crystal & system & theory & remark & overall reaction energy per atom removed [eV] \\
\hline
fluorinated monoclinic ZrO2(-111), with 18.0 F per nm² & reaction Zr* + 4 F* + 2 CH3CN(g) → Zr vacancy + ZrF4(CH3CN)2(g) at a top Zr atom (originally bonded to 6 F; already out on the surface, 6.4 Å from its lattice site), in a rebuilt form of the surface, 1.33 nm² cell & ωB97M-V//r2SCAN+rVV10 & not checked against measurements; the surface has many rebuilt forms, and lower ones may exist; the surface is metastable, as it has a lower form & 1.25 \\
five-coordinate site of GaF$_3$(01$\bar{1}$2) & reaction Ga* + 3 F* + 2 SiBr4(g) → Ga vacancy + GaFBr2(g) + 2 SiFBr3(g) at a top Ga atom (originally bonded to 5 F), 2.01 nm² slab cell & RPBE//r2SCAN+rVV10 & r2SCAN+rVV10 missed its lab check on which materials etch & 0.32 \\